Simulation summary

a free-standing (111) film of 5 cation layers cut from cubic P-43m HfO2, bare, held to its symmetry; r2SCAN+rVV10 (remark: this method missed its lab check; keeps its phase only while its symmetry is held); change from the bulk in the spacing between cation layers 1 and 2 (counted from the face with the higher vacuum level) -1.7 %; change from the bulk in the spacing between cation layers 2 and 3 (counted from the face with the higher vacuum level) 0.1 %; change from the bulk in the spacing between cation layers 3 and 4 (counted from the face with the higher vacuum level) 0.0 %; change from the bulk in the spacing between cation layers 4 and 5 (counted from the face with the higher vacuum level) -1.8 %